Simulation summary

Formula  Space group  Case  Method  Remark  Result
amorphous oxide of In and Ga in the atomic ratio 3:1  -  O atom (bonded to 3 In and 1 Ga; 2.55 Å from the defect) at interstitial H (charge -1; as H on metal; nearest metals In at 1.8 Å, In at 2.0 Å, Ga at 2.4 Å, In at 2.9 Å and In at 3.5 Å)  r²SCAN  such values missed their lab check; a learned potential made the glass; usually not the lowest form at this charge; includes a lasting rearrangement of the glass; the sign means little, as η is near 1  nuclear quadrupole coupling constant C_Q of ¹⁷O -3.95 MHz; quadrupolar asymmetry 0.93
amorphous SiO2 with 4.1 OH/nm²  -  reaction O-H* + Ru(EtCp)2 → O-Ru(EtCp)* + EtCpH (Ru(EtCp)2 = bis(ethylcyclopentadienyl)ruthenium) at a full inhibitor layer of (diethylamino)trimethylsilane (bound by SiMe3(NEt2) + H* → SiC3H9* + C4H11N; 2.8 per nm²), less one molecule per cell,, A = 1.45 nm² per cell  r2SCAN+rVV10  one patch of a glass that a learned potential made; the slab has a lower form  reacting H···C separation at the transition state 1.36 Å; reacting Ru···O separation at the transition state 2.21 Å; reacting O···H separation at the transition state 1.25 Å; shortest of 5 reacting Ru–C distances in the TS geometry 2.15 Å; TS Ru–C distance (reacting, longest of 5) 2.93 Å
clean Si(001)-2×1 with rebonded SB steps  -  reaction SiH3Cl(g) → SiH2Cl* + H* (dissociative adsorption) at two neighbouring rebonded atoms at a step's foot (bare Si and bare Si), 4.73 nm² cell  rev-vdW-DF2//r2SCAN+rVV10  not checked against measurements; the steps were kept buckled, though a level form with spins is lower in some methods  ΔE_ads before reaction (negative if bound) -0.46 eV
elemental ruthenium  P63/mmc  step along [-12-10] (that of faces tilted towards (0001)) on the (10-11) surface, monolayer-high step on the unreconstructed (30-34) vicinal surface, 15.6 Å wide terraces with closely spaced top two planes, PBEsol minimum-energy edge termination with 7-fold coordinated Ru as its least coordinated atom  RPBE on rescaled PBEsol geometries  the same calculation in r2SCAN+rVV10 missed its lab check; depends on the convention for the terraces' area, here their perpendicular projection  E_step per period along the step 313 meV; formation energy per unit length of step edge 114.6 meV/Å
zircon-type hafnium(IV) silicate  -  nitrogen-vacancy pair (NO–VO), charge +2, spin 1/2, about Cs symmetry, nucleus: Hf with 6 O at 2.00 to 2.21 Å and 1 N at 2.26 Å, 2.26 Å from the atom with the most spin  DD-PBE0 on HSE06 geometries  -  spin-up minus spin-down electron count in the atom's Voronoi cell -0.012 electrons
titanium monoaluminide  P4/mmm  slip by 1/2[1-10] on (111)  r²SCAN  not checked against measurements  theoretical shear strength from the maximum slope of the γ-surface slip path, with relaxation only perpendicular to the slip plane 11.86 GPa
GaNb4S8  F-43m  r2SCAN structure  HSE  -  G/A (ballistic) across (001) 0.182 ×10¹⁵ S/m²; G/A (ballistic) across (110) 0.171 ×10¹⁵ S/m²; G/A (ballistic) across (111) 0.166 ×10¹⁵ S/m²
interstitial O in amorphous In-Ga oxide (In:Ga = 1:5)  -  at a site where it rests at charge 0 as a peroxide ion, with O bonded to Ga at 1.94 Å, Ga at 1.95 Å, and O bonded to Ga at 1.94 Å  HSE  a learned potential made the glass; not checked against measurements, and a related check on crystals missed; the RPA puts such levels lower in energy; one site in one model; includes a lasting rearrangement of the glass  trap depth Ec − Et (0/-2) 1.26 eV
gas-phase dissociation GeMe2(vinyl)⁻ → GeMe(vinyl) + CH3⁻  -  -  ωB97M-V//ωB97X-D3(BJ)  not checked against measurements  ΔE of dissociation at 0 K 3.24 eV
amorphous HfO2 with 6.7 OH per nm²  -  reaction imidazole → N2C3H3* + H* (by N-H scission), 1.19 nm² cell, gas at 10 Pa  transition-state theory on ωB97M-V//r2SCAN+rVV10  r2SCAN+rVV10 missed its lab check on sticking probabilities; one patch of a glass that a learned potential made; the product can fall back, so it assumes a further step that takes 1 s; with estimated vibrations  common logarithm of the net per-site reaction rate in s⁻¹ at 150 °C, competition from other reactions ignored -6.9; common logarithm of the net per-site reaction rate in s⁻¹ at 250 °C, competition from other reactions ignored -5.7; common logarithm of the net per-site reaction rate in s⁻¹ at 350 °C, competition from other reactions ignored -5.9; common logarithm of the net per-site reaction rate in s⁻¹ at 450 °C, competition from other reactions ignored -6.9
NH2 on clean amorphous InGaZnO4  -  molecularly adsorbed at 0.86 per nm²  HSE06-D3//r2SCAN+rVV10  not checked against measurements; the gap nearly closes, so it's sensitive to the cell and method; one small patch, and a learned potential made the glass  adsorption energy, negative when adsorption is favourable -1.03 eV
nitrogen substituting for oxygen in amorphous indium gallium zinc oxide (In:Ga:Zn = 3:1:1)  -  O site, host d(O–Zn) = 1.96, 2.06, 2.14 Å and d(O–In) = 2.08 Å, EF = E_CBM, μ = ½E(N2) and ½E(O2)  HISS  a learned potential made the glass; not checked against measurements, and a related check on crystals missed; one site in one model  E^f (q = +1) 5.37 eV; E^f (q = -1) 4.00 eV
gaseous MoF(OH)  -  name: fluoro(hydroxo)molybdenum  binary-encounter-Bethe (BEB) theory on Hartree-Fock orbitals with an ωB97M-V threshold  not checked against measurements; Hartree-Fock's electronic state may differ from DFT's  electron-impact total ionization cross section (TICS) at 10 eV 0.184 Å²; electron-impact total ionization cross section (TICS) at 12 eV 0.454 Å²; electron-impact total ionization cross section (TICS) at 15 eV 1.09 Å²; electron-impact total ionization cross section (TICS) at 20 eV 2.50 Å²; electron-impact total ionization cross section (TICS) at 30 eV 4.68 Å²; electron-impact total ionization cross section (TICS) at 50 eV 6.58 Å²
CH3(ads) → CH2(ads) + H(ads) on C54-TiSi2(131) (Si/Ti termination, a < b < c)  -  -  harmonic transition-state theory on r2SCAN+rVV10//rev-vdW-DF2  the same calculation in rev-vdW-DF2 missed its lab check on barriers  log₁₀ of the forward rate constant kf (s⁻¹) at 200 °C 5.0; log₁₀ of the forward rate constant kf (s⁻¹) at 300 °C 6.3; log₁₀ of the forward rate constant kf (s⁻¹) at 400 °C 7.3; log10 of the site-normalized backward rate constant in s⁻¹ at unit coverages, 300 °C 5.7
*AlF2I → *AlF2 + *I on the Al/Ni-terminated NiAl(110) facet  -  -  harmonic transition-state theory on optB88-vdW//rev-vdW-DF2  the same calculation in rev-vdW-DF2 missed its lab check on barriers  log10 of the site-normalized backward rate constant in s⁻¹ at unit coverages, 300 °C 10.7; log10 of the reactive sticking coefficient at 300 °C 0.0
clean W(110) surface  -  reaction [S]* + HfCpCl3 → Cl* + [S]Hf(C5H5)Cl2* (HfCpCl3 = trichloro(cyclopentadienyl)hafnium) at a full inhibitor layer of butanethiol (bound by BuSH → C4H9* + S* + ½ H2; 2.7 per nm²), A = 1.48 nm² per cell  rev-vdW-DF2//r2SCAN+rVV10  not checked against measurements; an unconfirmed saddle; the top may be a constrained point on the way into the layer  ΔETS (vs. separated reactants) 0.10 eV; ETS − EIS, with the adsorbed state as initial state (IS) 0.78 eV
the gas-phase reaction Ge(NMe2) → Ge + NMe2  -  -  PBE0-D3(BJ)  not checked against measurements  bond dissociation enthalpy (BDE) at 298 K 301.0 kJ/mol; entropy of reaction, ΔS_rxn (T = 298 K, P = 1 bar) 131 J/(mol K)
Hdmap adsorbed on Cu(111)  -  Hdmap: 1-dimethylamino-2-propanol  rev-vdW-DF2  this method missed its lab check on binding energies  Gibbs free energy change on adsorption (harmonic) at 200 °C and 10 Pa 0.53 eV; Gibbs free energy change on adsorption (harmonic) at 300 °C and 10 Pa 0.80 eV; Gibbs free energy change on adsorption (harmonic) at 400 °C and 10 Pa 1.06 eV
Cu adatom on freestanding pristine 1H-WSe2 monolayer, biaxially stretched by 2%  -  -  rev-vdW-DF2 on r2SCAN+rVV10 geometries  not checked against measurements  Eb for penetration through the sheet, from the landing site 1.60 eV
CHCHCC adsorbed on the Al/Co-terminated CoAl(110) surface  -  -  optB88-vdW//rev-vdW-DF2  the same calculation in rev-vdW-DF2 missed its lab check  E_form using CH4 gas and H2 gas as references 4.89 eV
interstitial O2 in an amorphous In–Ga–Zn oxide with atomic ratio In:Ga:Zn = 4:1:1  -  site bordering a void, molecular O2 with S = 1 for q = 0, O–In bond length 2.49 Å, other O without metal bonds  HSE  a learned potential made the glass; not checked against measurements, and a related check on crystals missed; one site in one model  trap depth Ec − Et (0/-2) 0.61 eV
free pair of neutral carbon and silver atoms  -  energies in the center-of-mass system, collision at zero impact parameter, lowest state found  scalar-relativistic Hartree-Fock  not checked against measurements  classical turning point at 1 eV 1.655 Å; classical turning point at 3 eV 1.537 Å; classical turning point at 10 eV 1.298 Å; classical turning point at 30 eV 1.057 Å; classical turning point at 100 eV 0.815 Å; classical turning point at 300 eV 0.621 Å
amorphous indium gallium zinc oxide with an atomic ratio of In:Ga:Zn = 1:3:6  -  Zn atom (bonded to 4 O; 3.45 Å from the defect) at an O vacancy (charge +2; the missing O was bonded to 1 In, 1 Ga and 1 Zn; nearest metals Ga at 2.3 Å, Zn at 2.4 Å, In at 2.5 Å, Ga at 2.7 Å and Zn at 3.2 Å)  r²SCAN  such values missed their lab check; a learned potential made the glass  ⁶⁷Zn C_Q 21.2 MHz; quadrupolar asymmetry 0.70
single Cu adatom on the Ir(110) surface  -  -  RPBE  the same calculation in r2SCAN+rVV10 missed its lab check on metal adatoms  adsorption energy relative to the free atom (negative = bound) -3.378 eV